Relaxed structures from a DFT study of Cr on Si's site at the C core of the basal 30° Shockley partial in SiC (P63mc)

They can include metastable forms and reference structures, such as a clean host or a free molecule. Learned potentials proposed many of the starting structures, and made any amorphous part.

The defect in the dipole's cell (C448CrSi447, net moment 2 μB), relaxed in r2SCAN:
896
Lattice="19.1785 -20.1684 -0.681 18.2296 20.1684 0.7312 0 0 12.3107" pbc="T T T"
Si 20.818 -2.199 0.134
C 15.395 -0.333 0.09
Cr 11.856 0.299 0.067
C 17.27 -17.957 0.191
Si 20.834 -17.332 0.195
C 20.886 -15.442 0.248
C 20.897 -5.353 0.243
Si 19.106 -4.729 0.231
C 19.053 -2.834 0.16
C 24.432 -2.799 0.185
Si 15.491 -2.223 0.196
Si 26.209 -2.137 0.197
C 15.552 -15.435 0.286
Si 19.113 -14.809 0.26
C 19.141 -12.914 0.291
C 24.499 -12.924 0.313
Si 15.585 -12.29 0.326
Si 20.925 -12.289 0.291
C 15.593 -10.406 0.326
C 20.932 -10.398 0.303
Si 17.37 -9.774 0.303
Si 22.714 -9.761 0.323
C 17.363 -7.881 0.286
C 22.706 -7.86 0.317
Si 15.584 -7.264 0.301
Si 20.919 -7.244 0.284
C 15.564 -5.38 0.275
Si 13.784 -4.762 0.316
Si 24.473 -4.695 0.278
C 13.744 -2.871 0.283
Si 10.262 -2.335 0.349
C 13.806 -12.905 0.365
C 10.257 -10.392 0.429
C 26.287 -10.4 0.384
Si 12.037 -9.777 0.378
Si 28.07 -9.766 0.45
C 12.034 -7.896 0.359
Si 10.254 -7.29 0.42
Si 26.285 -7.21 0.392
C 10.251 -5.418 0.426
C 26.281 -5.298 0.358
C 28.067 -7.854 0.476
Si 8.481 -4.788 0.499
Si 29.895 -4.698 0.543
C 8.49 -2.907 0.54
C 31.674 -5.35 0.596
C 29.94 -2.801 0.603
Si 8.654 0.26 0.603
C 3.221 -2.844 0.666
Si 5 -2.22 0.651
Si 31.754 -2.191 0.69
C 5.075 -0.326 0.749
C 31.88 -0.297 0.837
Si 3.325 0.313 0.777
Si 35.421 0.321 0.837
Si 30.142 0.344 0.91
C 3.424 2.204 0.872
Si 7.044 2.794 0.936
C 8.842 2.124 0.983
C 30.202 2.242 1.025
Si 33.739 2.845 0.961
C 7.086 4.691 0.993
Si 5.3 5.341 0.963
Si 7.109 7.865 1.04
Si 28.48 2.971 1.142
Si 10.694 5.301 1.117
Si 32.017 5.373 1.07
C 10.688 7.215 1.121
C 28.49 4.827 1.163
Si 26.71 5.42 1.241
C 26.708 7.297 1.232
Si 12.472 7.855 1.203
Si 28.488 7.903 1.173
C 12.464 9.755 1.214
Si 24.926 10.399 1.229
C 24.929 12.28 1.225
Si 12.473 12.924 1.247
C 24.998 2.252 1.315
Si 12.515 2.783 1.343
C 12.495 4.687 1.254
C 23.182 4.753 1.322
Si 16.076 5.349 1.324
Si 21.404 5.372 1.342
C 16.052 7.246 1.281
C 21.384 7.264 1.309
Si 17.827 7.876 1.303
Si 23.153 7.896 1.284
C 17.818 9.765 1.291
C 23.149 9.776 1.266
Si 14.249 10.39 1.26
Si 19.597 10.399 1.292
C 14.253 12.291 1.281
C 19.604 12.293 1.3
Si 17.828 12.915 1.308
Si 23.159 12.909 1.271
C 17.853 14.805 1.339
C 23.175 14.792 1.302
Si 16.082 15.438 1.338
Si 21.411 15.431 1.338
Si 25.073 0.353 1.437
C 14.332 2.182 1.416
C 19.705 2.215 1.427
Si 17.916 2.836 1.425
Si 23.223 2.865 1.371
C 17.864 4.725 1.356
C 16.133 17.334 1.4
Si 17.923 17.964 1.417
C 23.342 -0.297 1.526
Si 19.807 0.32 1.535
C 18.003 19.859 1.495
C 18.06 -0.323 1.576
Si 14.447 0.286 1.604
C 19.931 -17.959 1.72
Si 18.166 -17.329 1.739
C 16.395 -2.849 1.735
C 21.73 -2.822 1.696
Si 18.151 -2.211 1.688
Si 23.501 -2.181 1.69
C 18.215 -15.44 1.793
Si 16.446 -14.806 1.824
Si 21.791 -14.814 1.797
C 21.818 -12.915 1.828
Si 18.252 -12.291 1.835
C 18.26 -10.403 1.84
Si 20.039 -9.768 1.839
C 14.696 -7.884 1.849
C 20.031 -7.872 1.825
Si 18.249 -7.254 1.818
C 18.227 -5.366 1.782
C 23.582 -5.334 1.82
Si 16.442 -4.742 1.796
Si 21.782 -4.718 1.776
C 27.207 -2.72 1.816
Si 12.839 -2.255 1.827
C 12.69 -0.398 1.759
C 16.471 -12.914 1.855
Si 12.924 -12.277 1.915
Si 23.605 -12.292 1.85
C 12.928 -10.4 1.908
C 23.609 -10.395 1.869
Si 14.703 -9.774 1.868
Si 25.393 -9.758 1.913
C 25.388 -7.846 1.92
Si 12.915 -7.271 1.886
Si 23.597 -7.229 1.861
C 12.897 -5.386 1.873
Si 27.191 -4.653 1.903
Si 9.364 -9.777 1.977
C 9.362 -7.901 1.965
Si 7.59 -7.278 2.024
Si 28.966 -7.223 2.033
C 7.599 -5.402 2.048
Si 11.116 -4.768 1.951
C 11.071 -2.846 1.961
C 28.976 -5.317 2.051
Si 5.84 -4.75 2.107
Si 7.667 -2.259 2.121
Si 29.052 -2.159 2.144
Si 32.582 -4.722 2.159
C 5.878 -2.855 2.165
C 32.633 -2.825 2.227
Si 2.349 -2.208 2.216
C 7.826 -0.365 2.2
Si 34.432 -2.201 2.266
C 2.42 -0.313 2.293
Si 0.667 0.319 2.316
Si 6.023 0.29 2.279
Si 27.635 0.55 2.347
C 34.521 -0.306 2.365
Si 32.763 0.329 2.402
C 6.123 2.177 2.443
Si 4.342 2.822 2.429
C 29.274 -0.293 2.455
C 32.845 2.219 2.496
C 4.393 4.715 2.487
Si 9.779 2.728 2.616
Si 31.092 2.861 2.566
C 9.79 4.647 2.621
C 31.125 4.749 2.615
Si 7.999 5.312 2.557
C 8.007 7.224 2.583
C 27.62 2.369 2.705
Si 29.37 5.417 2.695
C 29.376 7.295 2.704
Si 9.792 7.852 2.65
C 9.786 9.757 2.678
Si 11.569 10.394 2.744
Si 25.851 2.917 2.825
C 25.827 4.791 2.798
Si 13.394 5.329 2.795
Si 24.054 5.397 2.845
C 13.375 7.232 2.757
C 18.721 7.255 2.848
C 24.043 7.282 2.821
Si 15.154 7.866 2.808
Si 20.493 7.884 2.845
Si 25.817 7.903 2.778
C 15.144 9.759 2.805
C 20.486 9.77 2.829
C 25.815 9.776 2.76
Si 16.925 10.394 2.828
Si 22.262 10.402 2.81
C 11.569 12.301 2.771
C 16.932 12.291 2.842
C 22.268 12.291 2.812
Si 15.153 12.916 2.83
Si 20.496 12.915 2.839
C 11.603 2.128 2.889
C 22.356 2.23 2.93
Si 15.235 2.82 2.945
C 15.189 4.711 2.863
C 20.527 4.736 2.892
Si 18.745 5.36 2.888
C 15.179 14.808 2.862
C 20.518 14.802 2.871
Si 18.75 15.436 2.888
C 18.796 17.33 2.946
C 26.055 -0.247 2.99
Si 22.446 0.335 3.046
C 17.035 2.204 2.973
Si 20.576 2.847 2.952
C 15.41 -0.339 3.138
C 20.7 -0.312 3.093
Si 17.152 0.308 3.091
C 19.051 -2.835 3.241
Si 20.815 -2.199 3.214
C 17.27 -17.957 3.268
Si 20.835 -17.333 3.271
C 20.887 -15.442 3.326
Si 19.113 -14.809 3.337
C 15.567 -5.382 3.35
C 20.897 -5.354 3.322
Si 19.105 -4.73 3.31
C 13.751 -2.886 3.349
C 24.449 -2.787 3.262
Si 15.494 -2.228 3.264
Si 26.237 -2.117 3.28
Si 11.797 0.242 3.307
C 15.553 -15.435 3.363
C 13.806 -12.905 3.443
C 19.141 -12.914 3.369
C 24.499 -12.922 3.391
Si 15.585 -12.29 3.402
Si 20.925 -12.289 3.369
C 15.593 -10.406 3.401
C 20.932 -10.398 3.38
Si 17.37 -9.774 3.38
Si 22.713 -9.762 3.401
C 12.034 -7.896 3.437
C 17.364 -7.882 3.362
C 22.706 -7.862 3.395
Si 15.585 -7.266 3.378
Si 20.918 -7.244 3.363
C 26.283 -5.298 3.434
Si 13.787 -4.769 3.393
Si 24.479 -4.689 3.356
C 10.256 -10.391 3.507
C 26.287 -10.402 3.461
Si 12.037 -9.777 3.454
Si 28.07 -9.766 3.527
Si 10.253 -7.291 3.489
Si 26.285 -7.21 3.468
C 10.248 -5.421 3.498
C 28.067 -7.854 3.553
Si 8.477 -4.792 3.588
Si 29.894 -4.699 3.626
C 8.475 -2.918 3.65
Si 10.231 -2.32 3.604
C 31.673 -5.35 3.674
C 3.221 -2.844 3.738
C 29.936 -2.803 3.693
Si 5 -2.221 3.721
Si 31.749 -2.187 3.774
C 5.082 -0.326 3.793
Si 3.328 0.313 3.834
Si 8.596 0.263 3.845
C 31.861 -0.293 3.933
Si 35.423 0.321 3.915
C 3.427 2.203 3.947
Si 30.102 0.352 4.005
Si 7.035 2.804 4.021
Si 33.739 2.845 4.038
Si 5.298 5.345 4.042
C 8.811 2.139 4.082
C 30.205 2.24 4.109
C 7.081 4.697 4.073
Si 32.018 5.373 4.147
Si 7.11 7.862 4.117
C 10.219 -0.51 4.167
Si 28.474 2.927 4.229
C 28.486 4.802 4.245
Si 10.699 5.298 4.192
C 10.69 7.213 4.197
C 12.502 4.687 4.324
Si 26.712 5.414 4.319
C 26.709 7.294 4.31
Si 12.472 7.853 4.28
Si 28.487 7.905 4.251
C 12.464 9.754 4.292
C 23.15 9.776 4.343
Si 14.249 10.39 4.338
Si 24.927 10.399 4.306
C 24.93 12.281 4.302
Si 12.472 12.924 4.325
Si 23.159 12.909 4.346
C 24.998 2.261 4.39
Si 12.536 2.793 4.418
Si 23.224 2.866 4.446
C 17.863 4.724 4.434
C 23.181 4.754 4.399
Si 16.075 5.347 4.402
Si 21.404 5.373 4.419
C 16.051 7.244 4.359
C 21.384 7.265 4.386
Si 17.827 7.875 4.38
Si 23.153 7.896 4.361
C 17.818 9.765 4.369
Si 19.597 10.399 4.37
C 14.253 12.291 4.359
C 19.604 12.292 4.378
Si 17.828 12.915 4.386
C 17.854 14.805 4.417
C 23.175 14.793 4.375
Si 16.082 15.438 4.416
Si 21.411 15.432 4.413
Si 25.113 0.37 4.498
C 14.356 2.188 4.491
C 19.703 2.215 4.506
Si 17.914 2.834 4.503
C 16.134 17.333 4.477
Si 17.923 17.964 4.495
C 23.363 -0.289 4.587
Si 19.798 0.319 4.615
C 18.004 19.859 4.574
C 18.044 -0.321 4.657
Si 14.539 0.294 4.665
C 19.933 -17.96 4.797
Si 18.167 -17.33 4.816
C 16.387 -2.846 4.816
C 21.735 -2.82 4.771
Si 18.145 -2.21 4.767
Si 23.506 -2.173 4.762
C 12.851 -0.371 4.766
C 18.215 -15.44 4.871
Si 16.446 -14.806 4.902
Si 21.788 -14.81 4.875
C 16.47 -12.913 4.933
C 21.817 -12.913 4.906
Si 18.251 -12.291 4.913
Si 23.605 -12.292 4.928
C 18.26 -10.403 4.918
C 23.61 -10.395 4.947
Si 14.708 -9.78 4.946
Si 20.038 -9.768 4.916
C 14.706 -7.897 4.927
C 20.03 -7.872 4.903
Si 18.247 -7.254 4.896
Si 23.598 -7.229 4.937
C 18.224 -5.366 4.86
C 23.583 -5.334 4.894
Si 16.439 -4.74 4.874
Si 21.785 -4.716 4.853
C 27.198 -2.73 4.897
Si 12.878 -2.267 4.889
Si 12.924 -12.276 4.992
C 12.929 -10.399 4.986
Si 25.393 -9.758 4.99
C 9.365 -7.893 5.044
C 25.388 -7.846 4.997
Si 12.931 -7.291 4.965
C 12.928 -5.425 4.951
Si 11.156 -4.841 5.023
Si 27.189 -4.657 4.982
C 11.169 -3.012 5.027
Si 9.366 -9.773 5.055
Si 7.588 -7.279 5.103
Si 28.965 -7.224 5.111
C 7.591 -5.406 5.128
C 28.974 -5.321 5.129
Si 5.829 -4.756 5.185
Si 32.584 -4.723 5.236
C 5.845 -2.869 5.245
Si 7.603 -2.251 5.202
Si 29.023 -2.147 5.223
C 32.638 -2.828 5.303
Si 2.355 -2.208 5.294
Si 34.434 -2.201 5.343
C 7.615 -0.357 5.297
C 2.438 -0.313 5.37
C 34.528 -0.306 5.44
Si 0.675 0.318 5.393
Si 5.929 0.304 5.369
C 29.162 -0.262 5.516
Si 32.774 0.33 5.471
C 6.1 2.19 5.523
Si 4.332 2.833 5.508
C 32.849 2.22 5.573
Si 31.096 2.863 5.64
C 4.387 4.722 5.564
Si 8.002 5.312 5.634
Si 9.799 2.742 5.683
C 9.796 4.654 5.699
C 31.127 4.751 5.692
C 8.007 7.224 5.661
Si 9.792 7.851 5.728
C 27.591 2.372 5.779
Si 29.371 5.42 5.764
C 13.373 7.229 5.835
C 29.377 7.296 5.779
C 9.787 9.757 5.755
C 25.816 9.778 5.837
Si 11.569 10.394 5.821
C 11.569 12.301 5.849
C 10.244 -0.517 5.904
C 11.637 2.154 5.95
Si 25.837 2.928 5.9
C 15.189 4.712 5.944
C 25.821 4.797 5.878
Si 13.392 5.326 5.875
Si 24.05 5.4 5.922
C 18.721 7.255 5.926
C 24.041 7.284 5.898
Si 15.153 7.865 5.886
Si 20.494 7.884 5.923
Si 25.817 7.903 5.854
C 15.143 9.759 5.882
C 20.486 9.771 5.907
Si 16.925 10.394 5.906
Si 22.263 10.403 5.887
C 16.932 12.291 5.92
C 22.269 12.292 5.89
Si 15.153 12.915 5.907
Si 20.496 12.915 5.917
C 15.18 14.807 5.939
C 20.519 14.803 5.948
C 25.948 -0.284 6.046
C 22.36 2.23 6.007
Si 15.235 2.822 6.027
Si 20.578 2.847 6.029
C 20.528 4.736 5.97
Si 18.746 5.36 5.965
Si 18.751 15.437 5.966
C 18.799 17.331 6.023
Si 22.458 0.335 6.114
Si 27.59 0.554 6.142
C 17.035 2.205 6.056
C 15.398 -0.332 6.245
C 20.709 -0.311 6.166
Si 11.869 0.265 6.206
Si 17.147 0.31 6.187
C 17.27 -17.957 6.347
Si 20.834 -17.332 6.35
C 19.054 -2.834 6.316
C 24.432 -2.799 6.341
Si 20.819 -2.199 6.29
C 15.552 -15.435 6.441
C 20.886 -15.442 6.404
Si 19.113 -14.809 6.415
C 19.141 -12.914 6.446
Si 20.925 -12.289 6.447
C 17.363 -7.881 6.441
Si 20.919 -7.244 6.44
C 15.564 -5.378 6.43
C 20.898 -5.353 6.399
Si 19.106 -4.729 6.386
Si 24.473 -4.695 6.434
C 13.745 -2.866 6.439
Si 15.494 -2.221 6.352
Si 26.209 -2.137 6.352
C 13.806 -12.905 6.521
C 24.501 -12.925 6.468
Si 15.585 -12.29 6.481
C 15.593 -10.406 6.482
C 20.932 -10.398 6.458
C 26.287 -10.401 6.538
Si 12.037 -9.777 6.533
Si 17.369 -9.773 6.458
Si 22.714 -9.761 6.478
C 12.033 -7.896 6.515
C 22.706 -7.86 6.473
Si 15.583 -7.263 6.456
Si 26.285 -7.21 6.547
C 26.281 -5.298 6.514
Si 13.784 -4.759 6.472
Si 10.252 -2.319 6.498
C 10.257 -10.393 6.584
Si 28.07 -9.766 6.604
C 28.067 -7.854 6.631
Si 10.253 -7.288 6.576
C 10.25 -5.415 6.581
Si 8.48 -4.785 6.654
Si 29.895 -4.698 6.698
C 8.488 -2.907 6.694
Si 8.667 0.249 6.747
C 31.674 -5.35 6.751
C 3.221 -2.844 6.822
C 29.94 -2.801 6.759
Si 4.999 -2.221 6.807
Si 31.754 -2.191 6.845
C 5.074 -0.326 6.904
Si 3.325 0.313 6.932
C 31.88 -0.297 6.992
Si 35.421 0.321 6.993
C 3.424 2.203 7.027
Si 30.142 0.344 7.065
C 8.846 2.117 7.14
Si 7.049 2.79 7.091
Si 33.739 2.845 7.117
C 7.088 4.687 7.149
Si 5.302 5.34 7.118
C 30.202 2.242 7.181
Si 32.017 5.373 7.225
Si 7.111 7.863 7.194
Si 28.48 2.971 7.298
C 28.49 4.827 7.319
Si 10.697 5.3 7.273
C 10.689 7.215 7.276
Si 28.487 7.903 7.329
C 12.497 4.686 7.408
Si 26.71 5.42 7.396
C 16.052 7.246 7.436
C 26.708 7.297 7.388
Si 12.472 7.856 7.357
Si 23.153 7.896 7.44
C 12.464 9.756 7.369
C 17.818 9.765 7.447
C 23.149 9.776 7.422
Si 14.249 10.391 7.415
Si 19.597 10.399 7.447
Si 24.926 10.399 7.384
C 14.254 12.292 7.436
C 24.929 12.28 7.381
Si 12.473 12.924 7.402
Si 23.159 12.909 7.426
C 24.998 2.252 7.471
Si 12.524 2.788 7.502
Si 23.223 2.865 7.527
C 17.865 4.726 7.512
C 23.182 4.753 7.477
Si 16.077 5.35 7.479
Si 21.404 5.372 7.497
C 21.383 7.264 7.464
Si 17.828 7.876 7.458
C 19.604 12.293 7.455
Si 17.828 12.915 7.463
C 17.853 14.805 7.495
C 23.175 14.792 7.458
Si 16.082 15.438 7.494
Si 21.411 15.431 7.493
Si 25.073 0.353 7.592
C 14.34 2.19 7.574
C 19.706 2.216 7.583
Si 17.917 2.837 7.581
C 16.133 17.334 7.555
Si 17.923 17.964 7.572
C 18.061 -0.322 7.731
C 23.343 -0.297 7.682
Si 19.808 0.32 7.69
C 18.003 19.859 7.651
Si 18.151 -2.211 7.843
Si 23.501 -2.181 7.845
C 12.663 -0.351 7.847
Si 14.453 0.298 7.755
C 19.931 -17.959 7.875
Si 18.166 -17.329 7.894
C 18.215 -15.44 7.948
C 18.227 -5.366 7.937
Si 21.783 -4.717 7.932
C 16.395 -2.848 7.891
C 21.731 -2.822 7.851
Si 16.446 -14.806 7.979
Si 21.791 -14.814 7.952
C 16.471 -12.914 8.011
C 21.818 -12.915 7.983
Si 18.252 -12.29 7.99
Si 23.605 -12.292 8.005
C 18.26 -10.402 7.996
C 23.609 -10.395 8.023
Si 14.703 -9.773 8.024
Si 20.039 -9.768 7.994
C 14.695 -7.883 8.004
C 20.031 -7.872 7.98
Si 12.914 -7.269 8.041
Si 18.248 -7.254 7.973
Si 23.598 -7.229 8.016
C 12.895 -5.383 8.026
C 23.582 -5.334 7.975
Si 16.443 -4.741 7.951
C 27.207 -2.72 7.971
Si 12.831 -2.234 7.968
Si 12.924 -12.277 8.07
C 12.928 -10.4 8.063
Si 9.364 -9.776 8.132
Si 25.393 -9.757 8.068
C 9.362 -7.9 8.12
C 25.388 -7.846 8.075
Si 11.116 -4.76 8.103
Si 27.191 -4.653 8.059
C 11.07 -2.833 8.111
Si 7.59 -7.277 8.18
Si 28.966 -7.222 8.188
C 7.599 -5.4 8.204
C 28.976 -5.317 8.206
Si 5.839 -4.749 8.262
Si 32.582 -4.722 8.314
C 5.878 -2.855 8.321
Si 7.667 -2.257 8.275
Si 29.052 -2.159 8.299
C 32.633 -2.825 8.383
Si 2.349 -2.208 8.372
Si 34.432 -2.201 8.422
C 7.827 -0.365 8.351
C 2.42 -0.313 8.449
Si 6.025 0.289 8.432
C 34.521 -0.306 8.521
Si 0.667 0.319 8.471
Si 27.635 0.55 8.503
C 29.274 -0.293 8.61
Si 32.763 0.329 8.557
C 6.123 2.177 8.597
Si 4.342 2.822 8.583
C 4.393 4.715 8.641
C 32.845 2.219 8.651
Si 31.092 2.861 8.722
Si 7.999 5.313 8.712
C 8.007 7.225 8.738
Si 9.779 2.733 8.768
C 9.789 4.651 8.776
C 31.125 4.749 8.77
Si 9.791 7.854 8.805
C 9.786 9.759 8.833
C 27.62 2.369 8.861
Si 13.396 5.337 8.946
Si 29.37 5.417 8.85
C 13.376 7.237 8.91
C 29.377 7.295 8.86
Si 25.817 7.903 8.933
C 25.815 9.777 8.915
Si 11.569 10.394 8.899
C 11.57 12.302 8.926
C 11.604 2.139 9.04
Si 25.851 2.918 8.98
C 15.19 4.715 9.018
C 20.527 4.736 9.048
C 25.827 4.791 8.953
Si 18.745 5.361 9.044
Si 24.054 5.397 9
C 18.721 7.255 9.004
C 24.043 7.282 8.976
Si 15.155 7.868 8.963
Si 20.493 7.884 9.001
C 15.145 9.761 8.96
C 20.486 9.77 8.985
Si 16.926 10.395 8.983
Si 22.262 10.402 8.965
C 16.932 12.292 8.997
C 22.268 12.291 8.968
Si 15.153 12.916 8.985
Si 20.496 12.915 8.995
C 15.179 14.808 9.017
C 20.518 14.802 9.026
Si 18.75 15.436 9.043
C 26.055 -0.247 9.146
C 17.037 2.206 9.129
C 22.356 2.23 9.085
Si 15.238 2.825 9.102
Si 20.576 2.847 9.107
C 18.796 17.33 9.101
C 20.7 -0.311 9.249
Si 17.153 0.311 9.244
Si 22.446 0.335 9.202
C 15.408 -0.335 9.286
C 17.27 -17.957 9.424
Si 20.835 -17.333 9.426
C 19.051 -2.834 9.397
C 24.449 -2.787 9.417
Si 15.492 -2.224 9.417
Si 20.815 -2.199 9.37
Si 26.237 -2.117 9.436
Si 11.796 0.26 9.447
C 15.553 -15.435 9.518
C 20.887 -15.442 9.481
Si 19.113 -14.809 9.492
C 19.141 -12.914 9.524
C 24.497 -12.921 9.546
Si 20.925 -12.289 9.524
C 20.932 -10.398 9.535
Si 17.37 -9.773 9.535
C 17.363 -7.881 9.517
Si 15.584 -7.264 9.533
Si 20.918 -7.244 9.518
C 15.565 -5.379 9.504
C 20.897 -5.354 9.478
Si 13.785 -4.762 9.543
Si 19.105 -4.729 9.465
Si 24.479 -4.689 9.511
C 13.745 -2.873 9.493
C 13.807 -12.905 9.598
Si 15.585 -12.289 9.557
C 15.593 -10.405 9.556
C 26.287 -10.4 9.615
Si 12.037 -9.777 9.609
Si 22.714 -9.762 9.556
C 12.034 -7.895 9.592
C 22.706 -7.862 9.551
Si 10.253 -7.289 9.643
Si 26.285 -7.21 9.623
C 26.283 -5.298 9.59
C 10.256 -10.391 9.662
Si 28.07 -9.765 9.682
C 28.067 -7.853 9.708
C 10.249 -5.418 9.65
Si 8.479 -4.79 9.743
C 31.673 -5.35 9.83
Si 29.894 -4.699 9.781
C 8.479 -2.913 9.805
C 29.936 -2.803 9.849
Si 10.235 -2.317 9.756
C 3.222 -2.843 9.894
Si 5.002 -2.22 9.876
Si 31.749 -2.187 9.93
C 5.085 -0.325 9.949
Si 3.329 0.313 9.99
Si 8.594 0.271 9.993
C 31.86 -0.293 10.088
Si 35.423 0.321 10.071
C 3.427 2.203 10.102
Si 30.102 0.352 10.161
C 8.807 2.147 10.234
Si 7.032 2.809 10.174
Si 33.739 2.845 10.194
C 7.078 4.701 10.228
Si 5.297 5.346 10.196
C 10.223 -0.498 10.31
C 30.205 2.24 10.265
Si 10.697 5.306 10.347
Si 32.018 5.373 10.302
Si 7.109 7.865 10.271
Si 28.474 2.927 10.384
C 28.486 4.802 10.4
C 10.689 7.219 10.352
Si 12.473 7.855 10.435
Si 28.487 7.905 10.407
C 12.465 9.756 10.447
C 24.998 2.261 10.545
C 12.503 4.705 10.471
Si 26.712 5.414 10.474
C 16.051 7.246 10.514
C 21.383 7.265 10.542
C 26.709 7.294 10.465
Si 17.827 7.876 10.536
Si 23.153 7.897 10.517
C 17.818 9.765 10.525
C 23.15 9.777 10.499
Si 14.249 10.391 10.493
Si 19.597 10.399 10.525
Si 24.927 10.4 10.461
C 14.253 12.292 10.514
C 19.604 12.292 10.533
C 24.93 12.282 10.457
Si 12.472 12.924 10.48
Si 17.828 12.915 10.541
Si 23.159 12.909 10.502
C 23.176 14.793 10.531
C 14.352 2.194 10.644
Si 12.531 2.816 10.563
Si 23.224 2.866 10.602
C 17.863 4.725 10.59
C 23.181 4.754 10.554
Si 16.074 5.348 10.558
Si 21.404 5.373 10.574
C 17.854 14.805 10.573
Si 16.082 15.438 10.571
Si 21.411 15.432 10.568
C 16.134 17.334 10.633
C 23.363 -0.289 10.742
Si 25.113 0.37 10.653
C 19.703 2.215 10.662
Si 17.914 2.835 10.66
Si 17.923 17.964 10.65
C 18.004 19.859 10.73
C 18.042 -0.321 10.812
Si 14.541 0.298 10.82
Si 19.797 0.319 10.77
C 21.735 -2.82 10.926
Si 18.144 -2.21 10.922
Si 23.506 -2.173 10.917
C 12.861 -0.387 10.865
C 19.933 -17.96 10.952
Si 18.167 -17.33 10.972
C 18.215 -15.44 11.026
Si 21.788 -14.81 11.03
C 18.223 -5.365 11.015
C 23.583 -5.334 11.049
Si 16.437 -4.74 11.029
Si 21.785 -4.716 11.008
C 16.384 -2.845 10.969
Si 12.872 -2.27 11.046
Si 16.446 -14.806 11.057
C 16.47 -12.913 11.088
C 21.816 -12.913 11.061
Si 12.924 -12.276 11.147
Si 18.251 -12.29 11.068
Si 23.604 -12.291 11.084
C 12.929 -10.399 11.141
C 18.26 -10.402 11.073
C 23.609 -10.394 11.102
Si 14.708 -9.779 11.101
Si 20.038 -9.768 11.072
Si 25.393 -9.757 11.146
C 14.706 -7.896 11.082
C 20.03 -7.872 11.058
Si 12.931 -7.29 11.119
Si 18.247 -7.254 11.051
Si 23.598 -7.229 11.092
C 12.929 -5.423 11.103
Si 27.189 -4.657 11.137
C 27.198 -2.731 11.052
Si 9.366 -9.772 11.21
C 9.365 -7.893 11.198
C 25.388 -7.845 11.152
Si 11.155 -4.844 11.176
C 11.168 -3.015 11.18
Si 7.589 -7.278 11.258
Si 28.965 -7.224 11.266
C 7.592 -5.405 11.283
C 28.974 -5.321 11.285
Si 5.83 -4.755 11.34
Si 32.584 -4.723 11.391
C 5.848 -2.868 11.4
Si 7.607 -2.25 11.358
Si 2.356 -2.208 11.449
Si 29.023 -2.148 11.378
C 32.638 -2.828 11.458
Si 34.434 -2.201 11.498
C 7.62 -0.354 11.451
C 2.439 -0.313 11.525
Si 0.675 0.318 11.548
Si 5.93 0.307 11.524
C 34.528 -0.306 11.595
Si 32.774 0.33 11.626
C 29.162 -0.262 11.671
C 6.099 2.192 11.677
C 32.849 2.22 11.728
Si 4.331 2.834 11.663
C 4.386 4.723 11.72
Si 9.784 2.765 11.83
Si 31.096 2.863 11.796
C 31.127 4.751 11.847
Si 7.995 5.322 11.788
C 8.003 7.231 11.816
C 27.591 2.372 11.934
C 9.783 4.673 11.852
Si 29.371 5.42 11.919
C 29.377 7.296 11.934
Si 9.791 7.853 11.883
C 9.786 9.758 11.911
C 10.22 -0.536 12.042
C 25.821 4.797 12.033
Si 13.391 5.328 12.03
C 13.373 7.232 11.991
Si 15.153 7.866 12.042
Si 25.817 7.904 12.01
C 15.144 9.759 12.038
C 25.816 9.779 11.992
Si 11.569 10.394 11.977
Si 22.263 10.403 12.043
C 11.57 12.302 12.004
C 22.269 12.292 12.045
C 11.607 2.241 12.078
Si 25.837 2.928 12.055
C 15.187 4.712 12.1
C 20.528 4.736 12.125
Si 18.745 5.36 12.121
Si 24.051 5.4 12.078
C 18.721 7.255 12.081
C 24.042 7.284 12.054
Si 20.494 7.884 12.078
C 20.486 9.771 12.062
Si 16.925 10.394 12.061
C 16.932 12.291 12.075
Si 15.153 12.915 12.063
Si 20.496 12.915 12.072
C 15.18 14.807 12.095
C 20.519 14.803 12.104
Si 18.751 15.437 12.121
C 25.948 -0.284 12.202
C 17.032 2.205 12.211
C 22.359 2.23 12.162
Si 15.231 2.821 12.182
Si 20.578 2.847 12.184
C 18.799 17.331 12.179
C 20.708 -0.311 12.321
Si 17.145 0.31 12.343
Si 22.457 0.335 12.269
Si 27.59 0.554 12.297
